Formula & Space group & System & Method & Remark & Maximum zone-center phonon frequency (no LO-TO splitting) [cm^-1] \\
\hline
MgGa₂Se₄ & #111 & - & PBEsol+D3(BJ) & without LO-TO splitting & 321 \\
CaZn₅S₄Te₂ & #156 & - & DFT (PBEsol) & without LO-TO splitting & 331 \\
BaSr2Sb2 & P-3m1 & - & DFT (PBEsol) & without LO-TO splitting & 127 \\
ordered CdS₀.₇₅Se₀.₂₅ & #139 & uniaxial strain ε = +1% along [100] & DFT (PBEsol) & without LO-TO splitting & 249 \\
Mg₂ZnTe₃ & #193 & - & r2SCAN meta-GGA & without LO-TO splitting & 278 \\
TiNi₄Au & #216 & - & HSE06 hybrid DFT & without LO-TO splitting & 406 \\
MgBe₂SeS₂ & #9 & uniaxial strain ε = +1.2% along [001] & SG4 & without LO-TO splitting & 565 \\
MgSnTe₂ & #166 & at 1 gigapascals & DFT (PBEsol) & without LO-TO splitting & 251 \\
Zn4SSe2Te & Pmm2 & +2.4% shear strain between [100] and [010] & HSE06 hybrid DFT & without LO-TO splitting & 288 \\
ScCuSi & #194 & under biaxial strain of +1.6% in the (0001) plane & DFT (PBEsol) & without LO-TO splitting & 342 \\
TaZnGaMg & I-4m2 & - & r2SCAN meta-GGA & without LO-TO splitting & 319 \\
BeCdSeTe & Pmm2 & +1.5% biaxial strain in the (100) plane, other dimensions held & HISS & without LO-TO splitting & 463 \\
CdZn3SSe3 & P3m1 & on the lattice of MgZn3SSe3 & r2SCAN meta-GGA & without LO-TO splitting & 326 \\
B2PAs & P-4m2 & - & r2SCAN meta-GGA & without LO-TO splitting & 767 \\
Pt₆AuAs & #225 & - & r2SCAN meta-GGA & without LO-TO splitting & 187 \\
Mo₆B₃C & #38 & under biaxial strain of -1% in the (001) plane & DFT (PBEsol) & without LO-TO splitting & 587 \\